DFT results

compound	symmetry	case	theory	remark	result
HfRhPdSn	F-43m, no. 216	neutral Sn vacancy, calculated in a cell of 32 atoms	rMS-RPBEl	-	DOS within ~0.4 eV of EF 0.556 states/eV per atom
BaCa3Al8	Cm, no. 8	-	r2SCAN+SOC	-	DOS within ~0.4 eV of EF 0.474 states/eV per atom
trivanadium tetrasulfide (V3S4)	P63/m, no. 176	W replacing vanadium, 1 of 12 replaced	rMS-RPBEl	-	DOS within ~0.4 eV of EF 0.448 states/eV per atom
ScFe8Al3	P3m1, no. 156	-	r2SCAN meta-GGA	-	DOS within ~0.4 eV of EF 0.671 states/eV per atom; spin polarisation of the electronic states near the Fermi level -30.75 %; largest atomic spin magnetic moment 2.545 μ_B
Ru4IrNiAl6	P4mm, no. 99	neutral Ru vacancy (site 3 of 4), calculated in a cell of 48 atoms	vdW-DF-cx	-	DOS within ~0.4 eV of EF 0.520 states/eV per atom
Y4ZnGa3	Pmm2, no. 25	-	HSE06 hybrid DFT	-	DOS within ~0.4 eV of EF 0.637 states/eV per atom
Pt5NiAl9	P3m1, no. 156	-	optB86b-vdW	-	DOS within ~0.4 eV of EF 0.207 states/eV per atom
Pd5CuIn2	Pbam, no. 55	-	DFT-LDA	-	DOS within ~0.4 eV of EF 0.406 states/eV per atom
Ni6AuZn5	P2/m	-	r2SCAN meta-GGA	-	DOS within ~0.4 eV of EF 0.426 states/eV per atom
ZrPt2Se6	P-3m1, no. 164	Ta replacing Zr, 1 of 4 replaced	GFN1-xTB (tight binding)	doubtful: it relaxed to a cell whose proportions differ from the given one's by over 8%	DOS within ~0.4 eV of EF 0.571 states/eV per atom
CoPd3	I4/mmm, no. 139	Pt replacing Pd (site 2 of 2), 1 of 24 replaced	MS1	doubtful: the result may owe much to the strain of another method's geometry	DOS within ~0.4 eV of EF 1.241 states/eV per atom; spin polarisation of the electronic states near the Fermi level -62.23 %; net spin magnetization integrated over the cell 25.69 μ_B
Sr2IrCu3Ga4	P-4m2, no. 115	neutral native Ir interstitial, calculated in a cell of 30 atoms	DFT (PBEsol)	-	DOS within ~0.4 eV of EF 0.444 states/eV per atom
PdGa	P213, no. 198	-	r2SCAN meta-GGA	-	DOS within ~0.4 eV of EF 0.275 states/eV per atom
Y4Au3Al	Pmm2	-	r2SCAN+SOC	-	DOS within ~0.4 eV of EF 0.728 states/eV per atom
Ca2IrNi4Sb3	C222	Cu substituting for Ni (site 3 of 3), 1 in 12	DFT (PBEsol)	-	DOS within ~0.4 eV of EF 0.784 states/eV per atom
Sc3GeTe2	C2/c, no. 15	Sb replacing Ge, 1 of 6 replaced	DFT-LDA	-	DOS within ~0.4 eV of EF 0.464 states/eV per atom